DFT results

Formula, Space group, Case, Theory, Remark, Result
C-type Sc2O3, -, "F incorporated on the O sublattice paired with interstitial H, charge 0, C1 symmetry, local vibrational mode: the highest of 3", r2SCAN meta-GGA, -, Δω_harm (H→D at the defect) -397.3 cm⁻¹; ratio of harmonic wavenumbers before and after replacing the H atom in the defect with deuterium 1.397
tetragonal HfSiO4, #141, "F incorporated on the O sublattice paired with a Hf vacancy defect, charge -1, C1 symmetry, local vibrational mode: the highest of 3 found about its light atoms, mainly a stretch of Si-F, in a phonon gap", r2SCAN meta-GGA, "its lab check passed, but had no case like this", isotopic shift Δν in the harmonic approximation (³⁰Si relative to ²⁸Si at a site 1.61 Å from the F of the defect) -9.9 cm⁻¹
wurtzite ZnO, -, "Al incorporated on the Zn sublattice paired with Mg incorporated on the Zn sublattice, charge +1, Cs symmetry, local vibrational mode: the 6th highest of 9, in a phonon gap", r2SCAN meta-GGA, "its lab check passed, but had no case like this", harmonic isotopic frequency shift on replacing ²⁴Mg with ²⁶Mg at the defect's Mg site -3.8 cm⁻¹
α-Ge, -, "interstitial F paired with interstitial O, at the measured lattice, charge +1, Cs symmetry, local vibrational mode: the 3rd highest of 4, mainly a stretch of Ge-F", r2SCAN meta-GGA, -, harmonic ¹⁶O → ¹⁸O isotope shift for the defect O atom -2.5 cm⁻¹
rutile GeO2, P42/mnm, "N on O's site next to interstitial H, charge +1, Cs symmetry, local vibrational mode: the 3rd highest of 3, a bend or wag of H across its bond to O", r2SCAN meta-GGA, -, harmonic wavenumber shift Δν for ¹⁸O-for-¹⁶O substitution at one oxygen atom 0.99 Å from the defect's hydrogen -4.0 cm⁻¹
wurtzite GaN, P63mc, "B on Ga's site next to B on Ga's site, charge +1, C1 symmetry, local vibrational mode: the 7th highest of 13 found about its light atoms, in a phonon gap", r2SCAN meta-GGA, "its lab check passed, but had no case like this; further local modes may be missing", harmonic isotope shift for ¹¹B → ¹⁰B at both B atoms of the defect 3.4 cm⁻¹
cubic BN, -, "Si incorporated on the B sublattice paired with interstitial H, charge 0, C3v symmetry, local vibrational mode: the highest of 2, mainly a stretch of Si-H", r2SCAN meta-GGA, -, Δω_harm (H→D at the defect) -762.7 cm⁻¹; ratio of harmonic wavenumbers before and after replacing the H atom in the defect with deuterium 1.394
ordered Hf0.5Zr0.5O2, #7, "C incorporated on the O sublattice paired with Sc incorporated on the Hf sublattice, polar orthorhombic phase, Hf and Zr in alternate (001) planes, charge +2, at a 3-fold site of O, C1 symmetry, local vibrational mode: the highest of 2, mainly a stretch of O-C", r2SCAN meta-GGA, "its lab check passed, but had no case like this", ¹²C→¹³C isotope shift of the harmonic frequency for the defect's C atom -28.5 cm⁻¹; harmonic wavenumber shift Δν for ¹⁸O-for-¹⁶O substitution at one oxygen atom 1.36 Å from the defect's carbon -19.9 cm⁻¹